First-principles data

Task: estimate the PBEsol result for CaMg3Se4 (space group Cm).
Answer: hole mass (harmonic mean over directions) 0.661 m_e, shear modulus (Hill average) 7.37 GPa, Young's modulus (Hill average) 20.81 GPa, highest zone-centre vibration of the computed cell 299.3 cm⁻¹, Poisson's ratio (Hill average) 0.411 and longitudinal speed of sound in a polycrystal 3.926 km/s

Task: estimate the r²SCAN result for lanthanum diarsenide (space group #11) (remark: without LO-TO splitting).
Answer: highest zone-center phonon frequency 178 cm-1

Q: What does HSE06 give for HfCo₃Zn₂ (space group #123) (on the lattice of VCo3Zn2) (remark: without LO-TO splitting)?
A: The highest zone-center phonon frequency is 289 cm-1.

Q: What does mTASK give for Mo3S3Se2Te (space group Cm) (remark: doubtful)?
A: The mean electron effective mass is 0.71 m_e.

Task: estimate the r²SCAN result for RuNiCu (space group #99) (on the lattice of CoNiCu).
Answer: mean distance to the nearest neighbour 2.427 Å and mean distance from the Ru site to its 12 nearest neighbours 2.529 Å

Q: What does SevenNet-l3i5 (machine-learned potential) give for Fe2CoIr6 (space group P-31m)?
A: The bulk modulus is 230 GPa.

Task: estimate the PET-OMat-S (machine-learned potential) result for BeZn₄SSe₄ (space group #160) (remark: without LO-TO splitting).
Answer: highest zone-center phonon frequency 515 cm-1

Q: What does SevenNet-0 (machine-learned potential) give for CsRb₃Se₂ (space group #115)?
A: The highest zone-centre vibration of the computed cell is 87.99 cm⁻¹.

Q: What does PBEsol give for Ta₂NbC₃ (space group #129)?
A: The volume is 11.0 Å³/atom.

Task: estimate the PBEsol result for BeCdHg₂Te₄ (space group #111).
Answer: elastic Debye temperature 170.2 K

Task: estimate the WC result for Ti₄N (space group #65).
Answer: density of states within about 0.2 eV of the Fermi level 0.721 states/eV per atom

Task: estimate the HISS result for Mg₃AlN₃ (space group #123).
Answer: density of states within about 0.2 eV of the Fermi level 0.153 states/eV per atom, elastic constant C11 239.7 GPa, elastic constant C12 39.41 GPa, elastic constant C13 48.80 GPa, elastic constant C33 294.6 GPa and elastic constant C44 -77.90 GPa

Q: What does LDA give for CuAl2-type AgIn₂?
A: The density of states within about 0.2 eV of the Fermi level is 0.406 states/eV per atom.

Task: estimate the PET-OMat-S+D3(BJ) (machine-learned potential) result for AsCl₂Br (space group #1).
Answer: volume 31.3 Å³/atom

Task: estimate the r2SCAN+rVV10 result for Pb₂ZnO₂Cl₂ (space group #12).
Answer: density 7.003 g/cm³, mean distance to the nearest neighbour 2.242 Å, lattice constant a 11.46 Å, lattice constant b 3.786 Å, lattice constant c 7.494 Å and β of the conventional cell 121.8 °

Task: estimate the WC result for K₂NaPO₄ (space group #82) (on the lattice of K2NaSbO4).
Answer: theoretical smallest direct gap 3.471 eV

Task: estimate the r2SCANh result for InAl3N4 (space group P3m1).
Answer: theoretical band gap 2.51 eV

Task: estimate the HSE06+D3(BJ) result for ZrTe₂S₆ (space group #12).
Answer: theoretical band gap 1.31 eV

Task: estimate the MACE-MPA-0 (machine-learned potential) result for TiRhCoNi (space group #47).
Answer: highest zone-centre vibration of the computed cell 267.2 cm⁻¹ and energy of mixing from TiRhCo2 and TiRhNi2 in the P4/mmm structure -0.626 meV/atom

Task: estimate the PBEsol result for La₂YCu₃O₆ (space group #12) (remark: doubtful).
Answer: hole mass (harmonic mean over directions) 1.905 m_e

Task: estimate the optB86b-vdW+U result for Cu₄Zn₂Sn₂Se₇S (space group #1) (at 4.5 GPa).
Answer: theoretical smallest direct gap 0.221 eV

Task: estimate the r²SCAN result for CsRb₂BiF₆ (space group #146) (+1% biaxial strain in the (0001) plane).
Answer: energy relative to the unstrained cell 0.702 meV/atom and mean in-plane stress, positive in tension 0.492 GPa

Q: What does PBEsol give for normal spinel magnesium indate?
A: The mean lattice thermal conductivity at 300 K is 22.55 W/(m K) and the mean lattice thermal conductivity at 300 K with a single isotope of each element is 22.64 W/(m K).

Q: What does HSE06 give for VCu (space group P21/m) (remark: doubtful)?
A: The mean Fermi velocity is 4.103 10⁵ m/s.